First-principles data

compound & space group & case & lab value & functional & remark & result \\
\hline
KSr$_{2}$Nb$_{3}$O$_{10}$ & P4/mmm & - & - & GGA-PBEsol & - & volume 14 Å³ per atom \\
Mg$_{2}$SiO$_{4}$ (dimagnesium silicate) & P$\bar{3}$m1 & +1% biaxial strain in the (0001) plane & unstrained Mg2SiO4 (Pnma): density = 3.2 g/cm³ (theoretical density) & r²SCAN & - & lattice constant a 5.998 Å; lattice constant c 4.760 Å; density 3.150 g/cm³; mean distance to the nearest neighbour 1.772 Å; shortest distance from O to its first shell of neighbours 1.615 Å; longest distance from O to its first shell of neighbours 1.656 Å \\
SrMgAg$_{2}$Si$_{2}$ & P$\bar{3}$m1 & - & - & PET-OMAD-S (machine-learned potential) & - & formation energy -0.3 eV per atom \\
GeSi10C & P3m1 & -1% biaxial strain in the (0001) plane & - & SOGGA & - & calculated band gap 0.0 eV \\
Cd3Hg3Se2Te4 & C222 & - & - & Stillinger-Weber (force field) & - & shear modulus (Hill average) 18.90 GPa; Young's modulus (Hill average) 49.79 GPa; highest zone-centre vibration of the computed cell 224.3 cm⁻¹; energy of mixing from Hg3SeTe2 and Cd3SeTe2 in the I-4m2 structure -0.385 meV/atom; Poisson's ratio (Hill average) 0.318; longitudinal speed of sound in a polycrystal 3.178 km/s \\
WNi$_{4}$Cu & F$\bar{4}$3m & - & - & HSE & - & density of states within about 0.2 eV of the Fermi level 0.690 states/eV per atom \\
TiCr$_{2}$SiC$_{4}$ & P3m1 & - & - & TPSS & - & volume 11 Å³ per atom \\
W$_{5}$VN$_{6}$ & P$\bar{6}$m2 & - & - & GGA-PBEsol & - & resistivity at 300 K 34 μΩ cm \\
Ba$_{2}$Bi$_{2}$O$_{5}$ & P4/mmm & - & - & MACE-MPA-0 (machine-learned potential) & - & volume 19 Å³ per atom \\
RhAuNi$_{2}$Ge$_{2}$ & P4mm & - & - & GGA-PBEsol & - & density of states within about 0.4 eV of the Fermi level 0.254 states/eV per atom; highest zone-centre vibration of the computed cell 308.7 cm⁻¹ \\
Ba2AlNbO6 & Fm-3m & +1.2% uniaxial strain along [111] & - & rMS-RPBEl & - & calculated band gap 3.2 eV \\
SrZnO$_{2}$ (strontium zincate) & R$\bar{3}$m & - & - & GGA-PBEsol & - & lowest optical phonon at the zone centre (negative if imaginary) 62.21 cm⁻¹; mean electronic relative permittivity 4.765; long-wavelength refractive index (mean over directions) 2.183; birefringence (extraordinary less ordinary index) -0.074 \\
V$_{2}$Pd$_{2}$C & R$\bar{3}$m & - & - & PET-OMat-S (machine-learned potential) & - & formation energy -0.4 eV per atom \\
CsPtH$_{2}$ & Cmcm & - & - & GGA-PBEsol & doubtful: the k-mesh, or the interpolation on it, may be too coarse & density of states within about 0.2 eV of the Fermi level 0.133 states/eV per atom \\
chalcopyrite copper thiogallate & - & -0.75% biaxial strain in the (001) plane & unstrained CuGaS2 (I-42d): band gap = 2.33 eV & MS-PBEl & - & calculated smallest direct gap 1.042 eV \\
ZnSe (zinc monoselenide) & R3m & on the lattice of ZnS & unstrained ZnSe (cubic, F-43m): band gap = 2.8 eV & HISS+SOC & - & calculated smallest direct gap 3.511 eV \\